## rhombohedral Fe(H$_{2}$PO$_{4}$)$_{3}$ in R-3c
r2SCAN+U results
d(log moment)/d(log volume): 0.01
bulk modulus of elasticity: 40.0 GPa

## SrZnNi(PO4)2 in P-1
r2SCAN+U results
d(log moment)/d(log volume): 0.00
bulk modulus of elasticity: 87.9 GPa

## hexagonal HfFe$_{6}$P$_{4}$ (hafnium iron phosphide) in P-6m2
DFT (r2SCAN) results
d(log moment)/d(log volume): 3.19
bulk modulus of elasticity: 157 GPa

## tetragonal Ti$_{4}$Nb$_{3}$Bi intermetallic in P4/mmm
DFT (r2SCAN) results
d(log moment)/d(log volume): 3.01
bulk modulus of elasticity: 120 GPa